Ge at the fcc Ir Σ5 (310)[001] symmetric tilt GB, solute on the Ir site 0.6 Å away from the interface plane, boundary area of 0.94 nm² per solute atom by DFT (r2SCAN) (remark: this method missed its lab check) => energy of the segregated solute minus that of the solute on a substitutional site in bulk Ir -0.80 eV
Cu at the coincidence-site-lattice interface Ir(111)/bcc Ta(110), area per solute 0.77 nm², surface cell ratio 6:5, relative rotation 19.5°, residual Ta strain 0.8% / -1.3% by DFT (PBEsol) (remark: not checked against measurements; an idealized interface, with no sites tried inside the Ta) => segregation energy at the most stable site, relative to a substitutional site in bulk Ir (negative = favorable segregation) -0.19 eV
Mo at the Ir(111)/β-Si$_3$N$_4$(0001) coincidence interface, solute coverage 1 atom per 1.60 nm², 25:3 coincidence cell, 30° rotation, Si$_3$N$_4$ strained 3.2% and 3.2% by RPBE (remark: not checked against measurements; an idealized interface, with no sites tried inside the Si3N4) => segregation energy at the most stable site, relative to a substitutional site in bulk Ir (negative = favorable segregation) -0.29 eV
S at the Ir(111)/N-terminated wurtzite AlN(000$\bar{1}$) coincidence interface, solute coverage 1 atom per 0.77 nm², 4:3 coincidence cell, 30° rotation, AlN strained 1% and 1% by DFT (PBEsol) (remark: not checked against measurements; an idealized interface, with no sites tried inside the AlN) => segregation energy at the most stable site, relative to a substitutional site in bulk Ir (negative = favorable segregation) -2.48 eV